monoclinic La3Pd4Zn7 (#12) / DFT-r2SCAN / width of the photon-energy interval showing hyperbolic behaviour: 0.00 eV / C*_ab: 9 / lightness index L*: 82.4 / colour coordinate a*: -1 / yellowness (b*): 9 / minimum plasma energy over polarizations: 2.85 eV
orthorhombic NaMg4Ga (#51) / DFT-r2SCAN / width of the photon-energy interval showing hyperbolic behaviour: 0.00 eV / C*_ab: 1 / lightness index L*: 88 / colour coordinate a*: -1 / yellowness (b*): 0.0 / minimum plasma energy over polarizations: 3.47 eV
tetragonal LaCoSb2 (#129) / DFT-r2SCAN / width of the photon-energy interval showing hyperbolic behaviour: 0.00 eV / C*_ab: 3 / lightness index L*: 73.2 / colour coordinate a*: 0.00 / yellowness (b*): 3 / minimum plasma energy over polarizations: 1.19 eV
orthorhombic ordered W0.5Mo0.5 (#65) / DFT-r2SCAN / width of the photon-energy interval showing hyperbolic behaviour: 0.00 eV / C*_ab: 2 / lightness index L*: 80.5 / colour coordinate a*: 0.00 / yellowness (b*): 2 / minimum plasma energy over polarizations: 7.88 eV
Hf2NbSn (Cmcm) / DFT-r2SCAN / width of the photon-energy interval showing hyperbolic behaviour: 0.00 eV / C*_ab: 2 / lightness index L*: 75 / colour coordinate a*: 2 / yellowness (b*): 0.0 / minimum plasma energy over polarizations: 2.99 eV
Lu3NiGa5 (P-62m) / DFT-r2SCAN / width of the photon-energy interval showing hyperbolic behaviour: 0.00 eV / C*_ab: 5 / lightness index L*: 79 / colour coordinate a*: 3 / yellowness (b*): 3 / minimum plasma energy over polarizations: 3.02 eV
trigonal As2Te (#164) / r²SCAN+D4 / width of the photon-energy interval showing hyperbolic behaviour: 0.00 eV / C*_ab: 5 / lightness index L*: 87 / colour coordinate a*: 1 / yellowness (b*): -5 / solar absorptance α_s (flat surface): 32 %
cubic TiWTc2 (#225) / DFT-r2SCAN / width of the photon-energy interval showing hyperbolic behaviour: 0.00 eV / C*_ab: 3 / lightness index L*: 81.3 / colour coordinate a*: 3 / yellowness (b*): 1 / minimum plasma energy over polarizations: 4.21 eV